{"compound": "bare hexagonal La2O3(0001)", "system": "reaction La(HCOO)2* + HCOOH(g) → La(HCOO)3* + H* (on O) at a top La atom (originally bonded to 6 O), 1.20 nm² cell", "method": "ωB97M-V//r2SCAN+rVV10", "remark": "not checked against measurements", "energy change on ligand uptake [eV]": -2.21}
{"compound": "bare (100) facet of MnO", "system": "reaction Mn(acac)* + Hacac(g) → Mn(acac)2* + H* (on O) at a top Mn atom (originally bonded to 5 O), 1.35 nm² cell", "method": "HSE06-D3(BJ)//r2SCAN+rVV10", "remark": "not checked against measurements; a state may be metastable; a structure isn't fully relaxed", "energy change on ligand uptake [eV]": -1.65}
{"compound": "amorphous-phase HfF4", "system": "reaction HfI* + F* + HI(g) → HfI2* + HF(g) at a top Hf atom (originally bonded to 6 F), 1.39 nm² cell", "method": "r2SCAN+rVV10", "remark": "not checked against measurements; one site of one small amorphous model", "energy change on ligand uptake [eV]": 0.45}
{"compound": "fluorinated wurtzite ZnO(10-10), with 11.9 F per nm²", "system": "reaction Zn(CH3COO)* + F* + CH3COOH(g) → Zn(CH3COO)2* + HF(g) at a top Zn atom (originally bonded to 4 F and 1 O), 1.34 nm² cell", "method": "HSE06-D3(BJ)//r2SCAN+rVV10", "remark": "not checked against measurements; the surface is metastable, as it has a lower form", "energy change on ligand uptake [eV]": -0.91}
{"compound": "fluorinated m-ZrO2(-111) with 18.0 F/nm²", "system": "reaction ZrH2* + F* + SiH4(g) → ZrH3* + SiH3F(g) at a top Zr atom (originally bonded to already come out onto the surface, 6.4 Å from its site, and has 6 F), in a rebuilt form of the surface, 1.33 nm² cell", "method": "ωB97M-V//r2SCAN+rVV10", "remark": "not checked against measurements; includes a rearrangement of the surface; the surface has many rebuilt forms, and lower ones may exist; the surface is metastable, as it has a lower form", "energy change on ligand uptake [eV]": 0.62}
{"compound": "SnO2(110) (rutile, fluorinated, F coverage 9.3 nm⁻²)", "system": "reaction SnCl2* + F* + HCl(g) → SnCl3* + HF(g) at a top Sn atom (originally bonded to 5 O and 1 F), 1.29 nm² cell", "method": "HSE06-D3(BJ)//r2SCAN+rVV10", "remark": "not checked against measurements; a state may be metastable; sensitive to the slab's thickness", "energy change on ligand uptake [eV]": -0.25}
{"compound": "CoCl2(10-14)", "system": "reaction Co* + THF(g) → Co(THF)* at a top Co atom (originally bonded to 5 Cl), 1.49 nm² cell", "method": "r2SCAN+rVV10", "remark": "not checked against measurements", "energy change on ligand uptake [eV]": -1.02}
{"compound": "amorphous Al2O3 with an unpassivated surface", "system": "reaction Al* + H(Me2amd)(g) → Al(Me2amd)* + H* (on O) (Me2amd = N,N'-dimethylacetamidinate) at a top Al atom (originally bonded to 3 O), 1.11 nm² cell", "method": "HSE06-D3(BJ)//r2SCAN+rVV10", "remark": "not checked against measurements; one patch of a glass that a learned potential made", "energy change on ligand uptake [eV]": -2.73}
{"compound": "δ-phase ZnCl2(100)", "system": "reaction Zn(CH3)* + Cl* + CH4(g) → Zn(CH3)2* + HCl(g) at a top Zn atom (originally bonded to 4 Cl), 1.82 nm² cell", "method": "RPBE//r2SCAN+rVV10", "remark": "not checked against measurements; a state may be metastable", "energy change on ligand uptake [eV]": 2.18}
{"compound": "fivefold-coordinated site on GaF3(01-12)", "system": "reaction Ga* + F* + H(Me2amd)(g) → Ga(Me2amd)* + HF(g) (Me2amd = N,N'-dimethylacetamidinate) at a top Ga atom (originally bonded to 5 F), 2.01 nm² cell", "method": "RPBE//r2SCAN+rVV10", "remark": "not checked against measurements", "energy change on ligand uptake [eV]": -0.29}
{"compound": "HfF4(100)", "system": "reaction Hf(Me2amd)2* + F* + H(Me2amd)(g) → Hf(Me2amd)3* + HF(g) (Me2amd = N,N'-dimethylacetamidinate) at a top Hf atom (originally bonded to 6 F), 1.52 nm² cell", "method": "RPBE//r2SCAN+rVV10", "remark": "not checked against measurements; a state may be metastable", "energy change on ligand uptake [eV]": 1.37}
{"compound": "a-HfO2 with 6.7 F/nm²", "system": "reaction Hf(PMe3)* + PMe3(g) → Hf(PMe3)2* at a top Hf atom (originally bonded to 5 F and 1 O), 1.19 nm² cell", "method": "rev-vdW-DF2//r2SCAN+rVV10", "remark": "not checked against measurements; a state may be metastable; crowded by its periodic images; one patch of a glass that a learned potential made; the surface is metastable, as it has a lower form", "energy change on ligand uptake [eV]": -0.36}
{"compound": "(100) surface of β-ZrF4 with one ZrF4 unit added", "system": "reaction Zr(NMe2)* + F* + HNMe2(g) → Zr(NMe2)2* + HF(g) at the added Zr atom (originally bonded to 6 F), 1.54 nm² cell", "method": "ωB97M-V//r2SCAN+rVV10", "remark": "not checked against measurements; a state may be metastable", "energy change on ligand uptake [eV]": 1.04}
{"compound": "fluorinated (111) surface of cubic bixbyite Y2O3, 3.1 F atoms/nm²", "system": "reaction Y(acac)2* + F* + Sn(acac)2(g) → Y(acac)3* + SnF(acac)(g) at a top Y atom (originally bonded to 3 O and 3 F), 1.94 nm² cell", "method": "rev-vdW-DF2//r2SCAN+rVV10", "remark": "not checked against measurements; a state may be metastable", "energy change on ligand uptake [eV]": 0.44}
{"compound": "CdF2(111)", "system": "reaction Cd* + F* + HCl(g) → CdCl* + HF(g) at a top Cd atom (originally bonded to 7 F), 1.50 nm² cell", "method": "r2SCAN+rVV10", "remark": "not checked against measurements", "energy change on ligand uptake [eV]": -0.76}
{"compound": "NiCl2(10-14)", "system": "reaction Ni(dmae)* + Cl* + Hdmae(g) → Ni(dmae)2* + HCl(g) (dmae = 2-dimethylaminoethoxide) at a top Ni atom (originally bonded to 5 Cl), 1.44 nm² cell", "method": "HSE06-D3(BJ)//r2SCAN+rVV10", "remark": "not checked against measurements", "energy change on ligand uptake [eV]": -0.19}